DFT results

Within PET-MAD-S 1.6 (machine-learned potential), cubic Ca<sub>4</sub>Ag<sub>16</sub>Bi<sub>3</sub>Sb (P-43m) is found to have a formation energy of -0.22 eV per atom.

orthorhombic TiIr (Cmcm) was studied in GGA-PBEsol, where its formation energy equals -0.86 eV per atom.

Within PET-OMat-S (machine-learned potential), orthorhombic Ta<sub>5</sub>Nb<sub>3</sub>Co (Imm2) is found to have a formation energy of -0.02 eV per atom.

Within PET-MAD-S 1.6 (machine-learned potential), MgY3Ir2RhZn2 (Amm2) is found to have a formation energy of -0.76 eV per atom.

In the lab, ThTi2O6 (C2/m) shows a formation enthalpy of -3095 kJ/mol (brannerite, drop solution calorimetry). brannerite-type ThTi<sub>2</sub>O<sub>6</sub> was studied in GGA-PBEsol, where its formation energy equals -3.41 eV per atom.

orthorhombic SrNiIn (Pnma) was studied in SevenNet-l3i5 (machine-learned potential), where its formation energy equals -0.25 eV per atom.

Within GGA-PBEsol, orthorhombic Zn<sub>4</sub>InPbSi<sub>2</sub>As<sub>8</sub> (Amm2) is found to have a formation energy of -0.09 eV per atom.

trigonal KMgSbCl<sub>6</sub> (P312) was studied in PBEsol+D3(BJ) (remark: doubtful: it relaxed to a cell whose proportions differ from the given one's by over 8%), where its formation energy equals -1.79 eV per atom.

monoclinic In<sub>3</sub>GaTeSeS<sub>2</sub> (Pm) was studied in DFT-LDA, where its formation energy equals -0.47 eV per atom.

Within r²SCAN, ScTaAu8 (P4/m) is found to have a formation energy of -0.31 eV per atom.

tetragonal BaRh<sub>2</sub>GaAs (I4mm) was studied in HSE (remark: doubtful: it includes the strain energy of another functional's geometry), where its formation energy equals -0.96 eV per atom.

Experiment gives Ga2S3 (Cc) a formation enthalpy of -122.8 kcal/mol (298 K). Within SevenNet-0 (machine-learned potential), hexagonal Ga<sub>2</sub>S<sub>3</sub> (P6<sub>1</sub>) is found to have a formation energy of -0.66 eV per atom.

Within MACE-MPA-0 (machine-learned potential), Zr6C4NO (C2/m) is found to have a formation energy of -1.38 eV per atom.

Within r²SCAN, orthorhombic Ti<sub>3</sub>N<sub>4</sub> (Pnma) is found to have a formation energy of -1.59 eV per atom.

Within vdW-DF3-opt1, cubic La<sub>3</sub>Sb (Pm-3m) (remark: doubtful: it includes the strain energy of another functional's geometry) is found to have a formation energy of -0.65 eV per atom.

triclinic Mg<sub>5</sub>Zn<sub>7</sub>Ge<sub>6</sub>O<sub>24</sub> (P1) was studied in r²SCAN, where its formation energy equals -2.06 eV per atom.

rhombohedral Ti<sub>2</sub>Si<sub>5</sub>C<sub>7</sub> (R3m) was studied in DFT-LDA (remark: doubtful: it includes the strain energy of another functional's geometry), where its formation energy equals -0.16 eV per atom.

Within PET-OMAD-S (machine-learned potential), orthorhombic CaGaAl<sub>2</sub> (Pnma) is found to have a formation energy of -0.31 eV per atom.

Within MS-B86bl, MoPt2Se2S3Te (P1) (remark: doubtful: it includes the strain energy of another functional's geometry) is found to have a formation energy of -0.23 eV per atom.

Within r2SCAN+rVV10, an atomically thin sheet of monoclinic Sn<sub>4</sub>PtS<sub>3</sub>Se<sub>7</sub> (Cm) (1 layer thick) is found to have a formation energy of -0.41 eV per atom.

An atomically thin sheet of monoclinic TaSn<sub>2</sub>S<sub>2</sub>Se<sub>4</sub> (C2/m) (1 layer thick) was studied in HSE06+D3(BJ) (remark: doubtful: it includes the strain energy of another functional's geometry), where its formation energy equals -0.45 eV per atom.

Within vdW-DF-cx, tetragonal Cs<sub>2</sub>Rb<sub>2</sub>Cd<sub>4</sub>Sb<sub>3</sub>As (I4mm) (remark: doubtful: it includes the strain energy of another functional's geometry) is found to have a formation energy of -0.49 eV per atom.

Within TM, a sheet of ZrSnS4 (C2/c) (1 layer) (remark: doubtful: it includes the strain energy of another functional's geometry) is found to have a formation energy of -1.02 eV per atom.

Within MACE-MPA-0 (machine-learned potential), Ir2Co5 (R-3m) is found to have a formation energy of 0.08 eV per atom.

Within r2SCAN+D3(BJ)-ATM, trigonal MgZn<sub>2</sub>O<sub>3</sub> (P-3m1) is found to have a formation energy of -2.05 eV per atom.

IrRuPt8Ni2Si8 (Pm) was studied in r²SCAN, where its formation energy equals -0.59 eV per atom.

Within PET-OMat-S (machine-learned potential), rock-salt HoSb is found to have a formation energy of -1.10 eV per atom.

tetragonal Mg<sub>5</sub>Pb<sub>3</sub>S<sub>4</sub>Se<sub>2</sub>Te<sub>2</sub> (I4mm) was studied in PET-OMat-S (machine-learned potential), where its formation energy equals -0.79 eV per atom.

Within r²SCAN, orthorhombic Ta<sub>2</sub>NiPd<sub>3</sub>Au<sub>2</sub> (C222) is found to have a formation energy of -0.27 eV per atom.

orthorhombic IrRh<sub>2</sub>Co<sub>2</sub>Ni<sub>3</sub> (Fmmm) was studied in r²SCAN, where its formation energy equals 0.00 eV per atom.

Within r²SCAN, monoclinic MoTlOI<sub>4</sub> (C2) (remark: not the ground state; doubtful: it includes the strain energy of another functional's geometry) is found to have a formation energy of -0.92 eV per atom.

MgCd2SSe2 (Imm2) was studied in HSE, where its formation energy equals -1.00 eV per atom.